DFT results

compound, symmetry, method, result
F12K2MgZn3, R-3m, r2SCAN, cell volume per atom 15 Å^3/atom
CaClO2Tl, P2_1/m, r2SCAN, me* (DOS) 0.64 m0; Nc at room temperature 1.3e+19 cm⁻³; E_CB2 − E_CB1 1.38 eV; hole effective mass mp* 4.4 m0; mdh* 8.7 m0; VB effective density of states at room temperature 6.4e+20 cm⁻³
AlIn2Pd3Zr3, Amm2, r2SCAN, Fermi-level DOS projected onto Zr 4d orbitals (per eV per Zr atom) 0.60; Fermi-level DOS projected onto Pd 4d orbitals (per eV per Pd atom) 0.13; Fermi-level DOS projected onto In 5s orbitals (per eV per In atom) 0.019; Fermi-level DOS projected onto In 5p orbitals (per eV per In atom) 0.13; Fermi-level DOS projected onto Al 3p orbitals (per eV per Al atom) 0.13
AlCoRuTi, F-43m, r2SCAN, electron band mass 0.45 m0
RbSb2Te4, P-1, r2SCAN+rVV10, average Bader charge of Rb 0.80 e; average Bader charge of Sb 0.56 e; average Bader charge of Te -0.48 e
Zr(HPO3)2, P-3m1, r2SCAN+rVV10, elastic stiffness C11 189 GPa; elastic stiffness C12 60.1 GPa; elastic stiffness C13 19.5 GPa; elastic stiffness C33 23.6 GPa; elastic stiffness C44 13.2 GPa; elastic stiffness C14 10.4 GPa
Nb2PtSe6, C2/m, r2SCAN+rVV10, density of states at the Fermi level with spin-orbit coupling 0.35 per eV per atom
Bi2O2S, I4/mmm, r2SCAN, hole effective mass in the ab plane 0.58 m0; mh* along c 9.9 m0
CrCuO6Sb, P4_2nm, r2SCAN+U, bulk/shear modulus ratio 2.42; longitudinal sound velocity vL 7.46 km/s; shear sound velocity 3.85 km/s; average sound velocity 4.31 km/s; θD 591 K; glass limit of κ_lat 1.8 W m⁻¹ K⁻¹
Br6Cl2CoNa6, R-3m, r2SCAN+U+rVV10, splitting between the top valence band and the next same-spin band 0.08 eV
Cl6NaTl3V, R-3m, r2SCAN+U+rVV10, size of the Cl NMR quadrupolar coupling CQ 5.31 MHz; highest nuclear quadrupole resonance frequency of chlorine 2.70 MHz
Ag4SSe2, C2/m, r2SCAN, first-neighbor distance r(Se–Se) 2.49 Å; nearest-neighbour bond length d(Ag–S) 2.53 Å
Al9BaRu2, P6/mmm, r2SCAN, CIE 1976 lightness 77; CIELAB a* -2; CIELAB yellow-blue coordinate b* -2; chroma (C*ab) 3
FeIr3, Imm2, r2SCAN, mean Bader atomic volume of iron 9.5 Å^3; mean Bader atomic volume of iridium 15.3 Å^3
Br4GdH2Y, P-6m2, r2SCAN+rVV10, magnetic moment per atom 0.0 μB/atom
La4SnBiTe2, P2/m, r2SCAN+rVV10, mean Bader atomic volume of lanthanum 25.1 Å^3; mean Bader atomic volume of tin 45.2 Å^3; mean Bader atomic volume of bismuth 45.9 Å^3; mean Bader atomic volume of tellurium 44.5 Å^3